| Formula | Symmetry | System | Theory | Theoretical smallest direct gap [eV] |
|---|---|---|---|---|
| MgHg2S3 | Cc | +3.6% uniaxial strain along [010] | B3PW91 | 1.807 |
| α-NSe | - | - | r²SCAN+D3(BJ) | 2.115 |
| KCaSb | P4/nmm | - | r²SCAN+D3(BJ) | 2.122 |
| Mg2SCl2 | R-3m, #166 | - | r²SCAN+D3(BJ) | 5.128 |